Relaxed structures from a DFT study of B on Ga's site at the Ga core of the 90° Shockley partial in GaSb (F-43m)

They can include metastable forms and reference structures, such as a clean host or a free molecule. Learned potentials proposed many of the starting structures, and made any amorphous part.

The defect in the dipole's cell (BGa287Sb288, charge +2), relaxed in r2SCAN:
576
Lattice="21.2393 -21.3152 0.0118 23.7565 21.3152 -0.032 0 0 17.3492" pbc="T T T"
Sb 22.132 -18.207 0.022
Ga 24.607 -17.305 0.026
Sb 16.975 -14.642 0.014
Sb 24.489 -14.65 0.014
Ga 19.483 -13.752 0.016
Ga 26.951 -13.712 0.008
Sb 11.88 -11.106 0.024
Sb 19.443 -11.088 0.008
Sb 26.918 -11.073 -0.001
Ga 21.952 -10.208 0.005
Sb 21.984 -7.548 0
Ga 24.491 -6.657 -0.003
Ga 31.922 -6.71 0.012
Ga 9.322 -6.618 0.022
Sb 31.969 -4.059 0.01
Sb 24.61 -3.996 -0.008
Sb 9.243 -3.942 0.032
Ga 4.153 -3.106 0.027
Ga 1.24 0.45 0.048
Sb 8.332 3.136 0.039
Sb 38.353 3.057 0.006
Ga 25.377 4.016 -0.014
Ga 40.85 4.013 -0.005
Ga 17.919 4.057 0.021
Sb 33.096 6.597 0.023
Sb 18.051 6.687 -0.01
Sb 25.499 6.671 -0.008
Ga 13.152 7.499 0.006
Ga 28.025 7.549 -0.001
Ga 35.628 7.512 -0.004
Ga 20.548 7.56 -0.013
Sb 13.144 10.136 0.007
Sb 20.566 10.204 -0.005
Sb 28.067 10.215 -0.002
Ga 15.61 11.041 0.023
Ga 23.057 11.105 -0.01
Ga 30.587 11.1 0.014
Sb 23.023 13.76 -0.011
Sb 30.569 13.775 0.001
Ga 18.055 14.567 -0.016
Ga 25.517 14.653 -0.009
Sb 25.414 17.31 -0.014
Ga 20.405 18.177 -0.014
Sb 3.792 -0.449 0.125
Ga 8.734 0.478 0.142
Ga 15.47 0.774 0.078
Ga 33.073 3.904 0.067
Sb 15.584 13.675 0.065
Ga 34.469 -3.266 0.186
Sb 15.322 3.387 0.185
Sb 34.989 -0.687 0.694
Ga 12.106 0.788 1.809
Sb 37.627 -0.662 1.919
Sb 13.21 -3.906 2.038
Sb 30.624 -11.084 2.145
Ga 13.163 -6.597 2.11
Ga 15.819 -3.119 2.128
Sb 31.105 -0.504 2.115
Sb 23.728 -0.448 2.139
Ga 18.828 0.46 2.145
Ga 26.281 0.462 2.084
Ga 42.518 0.468 2.144
Sb 26.628 3.107 2.143
Sb 12.09 3.426 2.085
Ga 7.034 4.07 2.149
Ga 9.405 7.61 2.104
Sb 18.395 -18.196 2.183
Ga 20.885 -17.294 2.189
Sb 20.753 -14.641 2.181
Sb 28.186 -14.611 2.162
Ga 15.657 -13.803 2.183
Ga 23.244 -13.754 2.179
Sb 15.65 -11.114 2.175
Sb 23.2 -11.1 2.17
Ga 33.129 -10.293 2.156
Ga 10.618 -10.184 2.198
Ga 18.174 -10.216 2.18
Ga 25.687 -10.202 2.171
Sb 33.118 -7.669 2.161
Sb 25.714 -7.551 2.164
Sb 10.625 -7.486 2.19
Sb 18.212 -7.54 2.182
Ga 20.741 -6.665 2.171
Ga 28.207 -6.67 2.157
Sb 5.462 -3.969 2.203
Sb 20.867 -4.001 2.174
Sb 28.302 -4.016 2.155
Ga 38.007 -3.277 2.167
Ga 30.8 -3.162 2.182
Ga 23.395 -3.097 2.158
Ga 7.969 -3.024 2.234
Sb 16.271 -0.467 2.222
Sb 4.609 3.099 2.183
Sb 19.124 3.106 2.154
Ga 36.937 3.852 2.168
Ga 21.638 4.004 2.15
Ga 29.204 3.964 2.155
B 14.291 4.138 2.152
Sb 14.34 6.469 2.158
Sb 29.292 6.637 2.159
Sb 36.885 6.561 2.158
Sb 21.756 6.657 2.157
Ga 16.794 7.486 2.166
Ga 31.838 7.495 2.205
Ga 24.259 7.563 2.159
Sb 16.819 10.134 2.181
Sb 24.302 10.221 2.161
Sb 31.864 10.19 2.181
Ga 19.303 11.049 2.164
Ga 26.81 11.114 2.163
Sb 19.278 13.703 2.165
Sb 26.79 13.777 2.162
Ga 21.754 14.618 2.159
Ga 29.3 14.68 2.171
Sb 21.65 17.274 2.151
Ga 24.12 18.185 2.152
Sb 23.781 20.846 2.167
Ga 35.59 -6.819 2.272
Ga 5.114 0.461 2.266
Sb 34.287 3.004 2.29
Sb 35.563 -4.19 2.374
Sb 7.726 -0.356 2.442
Ga 33.55 0.439 2.608
Sb 12.622 -0.438 4.081
Sb 15.308 3.256 4.069
Sb 41.234 -0.47 4.249
Ga 29.873 0.443 4.235
Ga 38.658 0.446 4.202
Sb 16.971 -14.656 4.347
Sb 24.481 -14.656 4.348
Ga 19.481 -13.764 4.347
Ga 26.954 -13.76 4.346
Sb 19.446 -11.102 4.343
Sb 26.904 -11.117 4.337
Ga 14.392 -10.178 4.337
Ga 21.954 -10.218 4.339
Ga 29.382 -10.244 4.319
Sb 21.989 -7.558 4.333
Sb 29.38 -7.615 4.325
Sb 14.409 -7.483 4.316
Ga 31.884 -6.856 4.328
Ga 24.491 -6.659 4.33
Ga 16.951 -6.62 4.346
Sb 31.884 -4.24 4.325
Sb 24.608 -4.003 4.323
Ga 12.02 -3.067 4.256
Ga 19.612 -3.091 4.329
Ga 27.113 -3.107 4.319
Sb 27.382 -0.454 4.292
Ga 1.259 0.456 4.332
Ga 22.502 0.456 4.32
Ga 15.084 0.585 4.34
Sb 22.847 3.103 4.317
Sb 38.323 3.09 4.321
Sb 8.248 3.233 4.323
Ga 17.863 4.014 4.28
Ga 25.382 4.006 4.312
Ga 40.847 3.999 4.311
Ga 10.695 4.183 4.277
Sb 18.035 6.652 4.332
Sb 25.507 6.668 4.32
Sb 10.637 6.789 4.276
Ga 13.146 7.529 4.293
Ga 20.528 7.541 4.325
Ga 35.628 7.495 4.339
Ga 28.034 7.554 4.323
Sb 13.138 10.166 4.306
Sb 20.557 10.186 4.327
Sb 28.082 10.227 4.327
Ga 23.045 11.094 4.329
Ga 30.606 11.129 4.34
Sb 23.012 13.748 4.328
Sb 30.61 13.817 4.335
Ga 18.055 14.587 4.342
Ga 25.503 14.639 4.327
Sb 25.39 17.295 4.322
Ga 20.413 18.193 4.315
Sb 22.137 -18.206 4.356
Ga 24.61 -17.303 4.363
Sb 11.88 -11.119 4.36
Ga 9.375 -6.532 4.369
Sb 39.22 -4.08 4.359
Sb 17.038 -3.939 4.354
Sb 9.374 -3.821 4.377
Ga 4.118 -3.118 4.358
Sb 3.775 -0.458 4.362
Sb 19.929 -0.439 4.372
Sb 30.43 3.058 4.352
Sb 33.09 6.586 4.407
Ga 15.619 11.023 4.357
Sb 15.604 13.649 4.399
Ga 34.292 -3.293 4.539
Ga 33.056 3.891 4.466
Ga 8.777 0.665 4.746
Sb 33.804 -0.699 5.064
Ga 11.015 0.677 5.832
Sb 31.151 -0.676 6.255
Sb 37.674 -0.51 6.436
Ga 42.501 0.452 6.424
Sb 11.813 3.162 6.406
Ga 14.285 4.045 6.405
Sb 18.367 -18.209 6.517
Ga 20.863 -17.31 6.522
Sb 20.74 -14.653 6.52
Sb 28.184 -14.612 6.528
Ga 15.706 -13.752 6.516
Ga 23.234 -13.768 6.519
Sb 15.675 -11.08 6.501
Sb 23.189 -11.112 6.512
Sb 30.627 -11.082 6.489
Ga 33.132 -10.286 6.492
Ga 10.62 -10.185 6.528
Ga 18.194 -10.199 6.508
Ga 25.677 -10.219 6.504
Sb 33.119 -7.653 6.513
Sb 25.697 -7.57 6.501
Sb 10.628 -7.487 6.533
Sb 18.227 -7.533 6.497
Ga 20.752 -6.657 6.496
Ga 28.188 -6.707 6.495
Ga 13.162 -6.575 6.504
Sb 28.253 -4.065 6.495
Sb 5.42 -4.013 6.52
Sb 20.871 -3.997 6.485
Sb 13.206 -3.878 6.503
Ga 30.745 -3.277 6.474
Ga 37.967 -3.176 6.508
Ga 7.907 -3.057 6.533
Ga 23.4 -3.099 6.488
Ga 15.784 -2.974 6.52
Sb 23.724 -0.45 6.481
Ga 18.648 0.467 6.544
Ga 26.241 0.478 6.472
Sb 4.615 3.116 6.516
Sb 19.063 3.103 6.46
Sb 26.602 3.119 6.492
Ga 21.593 3.992 6.466
Ga 29.16 3.999 6.49
Ga 37.044 3.981 6.53
Ga 7.065 4.07 6.524
Sb 21.748 6.649 6.491
Sb 36.952 6.649 6.506
Sb 14.325 6.678 6.486
Sb 29.275 6.662 6.502
Ga 16.816 7.535 6.504
Ga 24.255 7.545 6.489
Ga 31.814 7.535 6.541
Ga 9.407 7.607 6.467
Sb 16.844 10.172 6.526
Sb 24.295 10.204 6.494
Sb 31.855 10.215 6.518
Ga 19.328 11.061 6.499
Ga 26.802 11.09 6.496
Sb 19.301 13.704 6.497
Sb 26.771 13.752 6.495
Ga 21.766 14.643 6.495
Ga 29.275 14.642 6.498
Sb 21.661 17.3 6.489
Ga 24.132 18.204 6.492
Sb 23.813 20.867 6.472
Ga 35.599 -6.809 6.573
Sb 35.571 -4.179 6.644
Ga 4.844 0.454 6.581
Sb 34.521 3.056 6.636
Sb 7.318 -0.442 6.65
Sb 16.032 -0.294 6.666
Ga 35.244 0.485 6.944
Sb 11.038 -0.426 8.283
Ga 30.133 0.445 8.535
Sb 14.443 -7.52 8.647
Sb 17.089 -3.959 8.638
Ga 11.698 -3.022 8.572
Sb 19.997 -0.453 8.63
Sb 27.542 -0.455 8.575
Sb 41.402 -0.467 8.636
Ga 38.914 0.43 8.556
Ga 22.513 0.464 8.63
Sb 22.822 3.11 8.644
Sb 30.463 3.087 8.632
Sb 15.508 3.252 8.626
Ga 10.676 4.111 8.587
Sb 10.641 6.732 8.617
Sb 22.13 -18.207 8.692
Ga 24.605 -17.306 8.69
Sb 24.486 -14.651 8.689
Sb 16.977 -14.643 8.69
Ga 19.485 -13.752 8.692
Ga 26.949 -13.718 8.684
Sb 11.88 -11.105 8.7
Sb 19.445 -11.088 8.683
Sb 26.921 -11.076 8.674
Ga 14.403 -10.202 8.673
Ga 21.954 -10.207 8.679
Ga 29.406 -10.192 8.656
Sb 29.426 -7.553 8.665
Sb 21.984 -7.546 8.672
Ga 24.491 -6.654 8.67
Ga 31.926 -6.717 8.675
Ga 9.297 -6.636 8.7
Ga 16.974 -6.631 8.659
Sb 31.973 -4.064 8.68
Sb 39.214 -4.101 8.654
Sb 9.204 -3.97 8.707
Sb 24.608 -3.993 8.663
Ga 4.145 -3.106 8.704
Ga 19.646 -3.1 8.654
Ga 27.119 -3.095 8.659
Ga 1.23 0.45 8.724
Sb 8.27 3.11 8.676
Sb 38.358 3.057 8.683
Ga 33.069 3.903 8.742
Ga 25.356 4.012 8.654
Ga 40.856 4.012 8.672
Ga 17.985 4.067 8.656
Sb 33.095 6.597 8.698
Sb 18.066 6.696 8.669
Sb 25.492 6.667 8.665
Ga 28.018 7.543 8.673
Ga 35.627 7.513 8.672
Ga 13.123 7.572 8.652
Ga 20.551 7.572 8.663
Sb 13.127 10.191 8.653
Sb 20.576 10.215 8.671
Sb 28.058 10.206 8.672
Ga 15.612 11.052 8.694
Ga 23.063 11.111 8.664
Ga 30.576 11.088 8.689
Sb 15.587 13.685 8.737
Sb 23.024 13.764 8.664
Sb 30.55 13.758 8.676
Ga 18.059 14.575 8.657
Ga 25.516 14.654 8.666
Sb 25.409 17.311 8.662
Ga 20.41 18.182 8.661
Sb 3.771 -0.451 8.798
Ga 8.572 0.433 8.795
Ga 34.471 -3.266 8.859
Ga 14.929 0.701 8.972
Sb 34.99 -0.687 9.368
Ga 12.66 0.681 10.025
Sb 37.629 -0.66 10.593
Sb 13.225 -3.863 10.688
Ga 26.282 0.464 10.748
Sb 11.88 3.168 10.71
Sb 28.186 -14.62 10.836
Sb 15.651 -11.11 10.85
Sb 23.202 -11.099 10.845
Sb 30.622 -11.084 10.817
Ga 33.123 -10.279 10.829
Ga 18.172 -10.206 10.849
Ga 25.691 -10.202 10.846
Sb 33.116 -7.658 10.836
Sb 18.208 -7.527 10.844
Sb 25.715 -7.55 10.838
Ga 20.739 -6.659 10.84
Ga 28.208 -6.666 10.832
Ga 13.169 -6.557 10.776
Sb 20.863 -3.994 10.834
Sb 28.3 -4.012 10.829
Ga 38.008 -3.275 10.842
Ga 23.391 -3.091 10.827
Ga 15.848 -3.039 10.797
Sb 31.101 -0.51 10.787
Sb 16.419 -0.422 10.844
Sb 23.735 -0.442 10.79
Ga 18.909 0.457 10.835
Ga 42.529 0.47 10.829
Sb 19.14 3.108 10.824
Sb 26.612 3.111 10.816
Ga 36.937 3.852 10.843
Ga 21.638 4.008 10.828
Ga 29.192 3.965 10.829
Ga 7.023 4.058 10.807
Ga 14.284 4.167 10.788
Sb 29.291 6.639 10.833
Sb 36.885 6.562 10.833
Sb 21.761 6.661 10.831
Sb 14.357 6.77 10.834
Ga 9.403 7.61 10.771
Ga 16.851 7.575 10.837
Ga 24.26 7.566 10.834
Sb 24.304 10.223 10.836
Ga 19.336 11.095 10.839
Ga 26.81 11.113 10.839
Sb 19.296 13.738 10.841
Sb 26.787 13.776 10.838
Ga 21.77 14.639 10.835
Ga 29.294 14.676 10.848
Sb 21.66 17.29 10.829
Ga 24.129 18.196 10.832
Sb 18.404 -18.194 10.862
Ga 20.896 -17.294 10.868
Sb 20.755 -14.641 10.857
Ga 15.658 -13.801 10.858
Ga 23.246 -13.755 10.855
Ga 10.62 -10.174 10.872
Sb 10.633 -7.474 10.86
Ga 35.591 -6.815 10.947
Sb 5.454 -3.974 10.88
Ga 30.802 -3.171 10.855
Ga 7.958 -3.032 10.919
Sb 4.594 3.1 10.856
Ga 31.838 7.497 10.88
Sb 16.859 10.202 10.857
Sb 31.865 10.193 10.855
Sb 23.798 20.856 10.86
Sb 35.564 -4.187 11.049
Ga 5.077 0.459 10.952
Sb 34.286 3.003 10.964
Sb 7.663 -0.37 11.127
Ga 33.546 0.437 11.28
Sb 12.688 -0.372 12.553
Ga 12.073 -2.973 12.908
Sb 41.235 -0.466 12.927
Ga 29.869 0.441 12.907
Ga 38.658 0.447 12.878
Ga 10.657 4.142 12.884
Sb 10.648 6.762 12.92
Sb 22.149 -18.202 13.042
Ga 24.626 -17.303 13.049
Sb 16.972 -14.655 13.021
Sb 24.484 -14.655 13.027
Ga 19.482 -13.761 13.021
Ga 26.957 -13.764 13.018
Sb 11.881 -11.114 13.032
Sb 19.445 -11.097 13.012
Sb 26.908 -11.119 13.012
Ga 14.392 -10.167 13.008
Ga 21.954 -10.215 13.012
Ga 29.385 -10.241 12.993
Sb 21.987 -7.555 13.004
Sb 29.38 -7.613 13
Sb 14.41 -7.468 12.981
Ga 31.887 -6.863 13.014
Ga 24.489 -6.656 13.003
Ga 16.957 -6.617 13.015
Ga 9.389 -6.51 13.037
Sb 31.884 -4.245 13.005
Sb 39.222 -4.073 13.036
Sb 24.605 -3.999 12.993
Sb 17.052 -3.939 13.009
Sb 9.416 -3.796 13.041
Ga 4.126 -3.115 13.041
Ga 19.63 -3.095 13.005
Ga 27.111 -3.103 12.994
Sb 20.042 -0.452 13.024
Sb 27.375 -0.45 12.965
Ga 1.278 0.461 13.035
Ga 15.168 0.478 12.968
Ga 22.575 0.462 13
Sb 15.437 3.132 12.965
Sb 22.842 3.114 13.005
Sb 30.427 3.057 13.023
Sb 38.325 3.091 12.996
Sb 8.209 3.228 13.013
Ga 17.925 4.004 12.985
Ga 25.377 4.012 12.995
Ga 40.85 4 12.987
Sb 18.039 6.651 13.002
Sb 25.511 6.673 12.996
Ga 20.529 7.543 12.997
Ga 35.629 7.499 13.012
Ga 13.121 7.616 12.989
Ga 28.038 7.56 12.998
Sb 13.12 10.231 13.009
Sb 20.564 10.191 13.001
Sb 28.087 10.233 13.002
Ga 15.622 11.038 13.033
Ga 23.051 11.098 13.005
Ga 30.611 11.138 13.014
Sb 23.017 13.753 13.005
Sb 30.622 13.829 13.007
Ga 18.058 14.596 13.019
Ga 25.508 14.644 13.004
Sb 25.397 17.3 13.002
Ga 20.415 18.198 12.992
Sb 3.8 -0.452 13.08
Ga 33.053 3.891 13.138
Sb 33.09 6.588 13.08
Sb 15.607 13.661 13.078
Ga 34.291 -3.294 13.215
Ga 8.778 0.661 13.39
Sb 33.798 -0.7 13.738
Ga 11.094 0.737 14.33
Sb 31.147 -0.676 14.929
Sb 11.804 3.204 15.046
Ga 30.743 -3.278 15.149
Sb 37.668 -0.511 15.109
Ga 42.498 0.454 15.103
Ga 14.271 4.058 15.143
Sb 14.327 6.69 15.144
Ga 9.416 7.6 15.106
Sb 18.369 -18.207 15.194
Ga 20.865 -17.307 15.201
Sb 20.74 -14.651 15.195
Sb 28.191 -14.607 15.205
Ga 23.235 -13.766 15.195
Ga 15.704 -13.75 15.189
Sb 15.674 -11.078 15.171
Sb 23.188 -11.11 15.186
Sb 30.63 -11.087 15.16
Ga 33.131 -10.284 15.212
Ga 10.624 -10.179 15.201
Ga 18.194 -10.201 15.181
Ga 25.676 -10.217 15.176
Sb 33.118 -7.652 15.211
Sb 25.695 -7.568 15.174
Sb 10.637 -7.478 15.2
Sb 18.228 -7.536 15.169
Ga 20.753 -6.663 15.173
Ga 28.187 -6.707 15.171
Ga 13.169 -6.561 15.172
Sb 28.25 -4.065 15.17
Sb 5.444 -4 15.197
Sb 20.88 -4.003 15.163
Sb 13.213 -3.859 15.166
Ga 37.964 -3.176 15.184
Ga 7.945 -3.061 15.198
Ga 15.815 -3.066 15.218
Ga 23.408 -3.099 15.167
Sb 23.747 -0.451 15.177
Sb 16.233 -0.395 15.212
Ga 18.814 0.468 15.185
Ga 26.257 0.48 15.16
Sb 4.636 3.122 15.214
Sb 19.074 3.114 15.187
Sb 26.609 3.122 15.168
Ga 21.608 4.002 15.178
Ga 29.165 4.002 15.164
Ga 37.042 3.982 15.202
Ga 7.086 4.077 15.227
Sb 36.951 6.65 15.179
Sb 21.755 6.656 15.167
Sb 29.279 6.666 15.176
Ga 16.82 7.54 15.168
Ga 31.817 7.539 15.216
Ga 24.263 7.552 15.166
Sb 16.845 10.175 15.2
Sb 24.301 10.21 15.171
Sb 31.86 10.222 15.191
Ga 19.329 11.062 15.17
Ga 26.809 11.098 15.172
Sb 19.302 13.705 15.172
Sb 26.782 13.761 15.171
Ga 21.766 14.642 15.17
Ga 29.29 14.654 15.172
Sb 21.661 17.3 15.165
Ga 24.133 18.204 15.169
Sb 23.81 20.866 15.154
Ga 35.598 -6.809 15.253
Sb 35.568 -4.179 15.321
Ga 4.92 0.466 15.289
Sb 34.52 3.056 15.308
Sb 7.429 -0.433 15.371
Ga 35.239 0.484 15.617
Sb 11.338 -0.347 16.925
Ga 30.137 0.447 17.213
Ga 38.906 0.43 17.228
Ga 14.403 -10.207 17.346
Ga 29.407 -10.2 17.328
Sb 29.426 -7.558 17.34
Sb 14.44 -7.525 17.318
Ga 16.979 -6.665 17.345
Sb 39.21 -4.108 17.329
Sb 17.11 -3.998 17.338
Ga 19.663 -3.117 17.339
Ga 27.121 -3.096 17.336
Ga 11.755 -3.004 17.276
Sb 20.01 -0.468 17.337
Sb 27.549 -0.456 17.261
Sb 41.389 -0.473 17.306
Ga 22.529 0.46 17.328
Sb 22.846 3.106 17.333
Sb 30.468 3.088 17.305
Ga 10.732 4.153 17.261
Sb 10.642 6.763 17.28
